First-principles data

According to PBEsol, K4ThO4 (#12) has a mean atomic volume of 20.6 Å³/atom.

At the RS-DDH level, Li2ZnBr2I2 (#1) shows a theoretical band-gap energy of 5.66 eV.

According to r2SCAN, Ni2Mo3O8 (#186) (+2% isotropic strain within the (0001) plane) (remark: doubtful: this method may have relaxed the cell to another structure than the given one) has an ε_zz (z normal to the (0001) plane) of -2.013 %.

At the HSE06 level, CdAsP (C2) (on the lattice of CdSbP) shows a theoretical band-gap energy of 0.84 eV.

At the PET-OMat-S (machine-learned potential) level, HfInTe2 (#166) shows a lowest ω_opt(Γ) (< 0 if imaginary) of 12.04 cm^-1.

At the mBEEF level, Ni2TaAl (P4/mmm) shows an electronic DOS in a window of about ±0.2 eV centered on the Fermi energy of 0.630 states/eV per atom and a Fermi velocity averaged over the Fermi surface of 4.780 10⁵ m/s.

At the MACE-MPA-0 (machine-learned potential) level, PdRuF6 (#149) shows an elastic constant C44 of 21.84 GPa, a polycrystalline Poisson's ratio ν (Hill average) of 0.301, a polycrystalline longitudinal sound velocity of 3.761 km/s, a transverse sound velocity v_t of the polycrystalline aggregate of 2.006 km/s and a Debye temperature from elastic wave velocities of 277.6 K.

According to PET-MAD-S 1.6 (machine-learned potential), PbSr4O5 (#12) has a Voigt–Reuss–Hill shear modulus of 55.00 GPa, a polycrystalline Young's modulus (Hill) of 137.7 GPa, a polycrystalline Poisson's ratio ν (Hill average) of 0.252, a polycrystalline longitudinal sound velocity of 5.198 km/s, a transverse sound velocity v_t of the polycrystalline aggregate of 2.994 km/s and a Debye temperature from elastic wave velocities of 383.0 K.

According to HSE12s, ordered Mg0.25Cd0.75O (#47) (-1.5% isotropic strain within the (001) plane) has a theoretical band-gap energy of 1.51 eV.

According to r2SCAN-L, Sn5Zn2Se3Te4 (Imm2) has an electronic DOS in a window of about ±0.4 eV centered on the Fermi energy of 0.194 states/eV per atom.

According to r2SCAN, ordered Mg0.25Hg0.75S0.5Se0.5 (#160) (+1% isotropic strain within the (0001) plane) has a mean atomic volume of 27.3 Å³/atom.

According to rVV10, C16H11IO (P1) (remark: doubtful) has an effective mass of electrons of 5.52 m_e.

According to optB88-vdW, NiPbH6 (#166) has a Voigt–Reuss–Hill shear modulus of 24.82 GPa, a polycrystalline Young's modulus (Hill) of 63.07 GPa, a polycrystalline Poisson's ratio ν (Hill average) of 0.270, a polycrystalline longitudinal sound velocity of 3.605 km/s and a transverse sound velocity v_t of the polycrystalline aggregate of 2.022 km/s.

According to r2SCAN, Cu2TiO4 (#227) (in the Fe2TiO4 lattice) has a mean nearest-neighbour (NN) spacing of 1.927 angstrom and an average distance from the Cu site to its 6 nearest neighbors of 2.097 angstrom.

According to Stillinger-Weber (force field), Zn4SSeTe2 (P-4m2) has a compression modulus of 82 GPa.

At the HSEsol level, Ti2Ag3 (I4/mmm) (at 15 GPa) shows a mean atomic volume of 15.2 Å³/atom.

At the PBEsol level, Co3AuIn5Sn3 (Cm) shows a formation energy from the elements of -0.07 eV/atom.

According to PBEsol, Os5Ir (#38) has a calculated density of 22.75 g/cm^3, a mean nearest-neighbour (NN) spacing of 2.666 angstrom, an a of 4.317 angstrom, a length of lattice vector b of 2.725 angstrom, a cell parameter along the c axis of 14.19 angstrom and an average distance from the Os site to its 12 nearest neighbors of 2.698 angstrom.

According to PBEsol, MoRuCo2 (#139) (in the TaRuCo2 lattice) has a theoretical band-gap energy of 0.00 eV.

According to TASK, YLuAl2O6 (#164) (+2% strain applied along the [1-100] axis) has a theoretical band-gap energy of 5.64 eV.

According to PBEsol, Ge3Si4C3 (#160) (+1.5% strain applied along the [11-20] axis) has an electronic DOS in a window of about ±0.2 eV centered on the Fermi energy of 0.174 states/eV per atom, a strain energy E_s of 1.296 meV per atom and a longitudinal stress in uniaxial tension (+) or compression (−) of 1.946 GPa.

According to r2SCAN, Sc3Cu4 (I4/mmm) has an a of 3.292 angstrom, a cell parameter along the c axis of 21.02 angstrom, a calculated density of 5.673 g/cm^3 and a mean nearest-neighbour (NN) spacing of 2.670 angstrom.

At the r2SCAN+D4 level, Ga2S2Te (R-3m) shows an electronic DOS in a window of about ±0.2 eV centered on the Fermi energy of 0.216 states/eV per atom.

According to PBEsol, La2ZnPtO6 (#12) has a theoretical band-gap energy of 1.70 eV.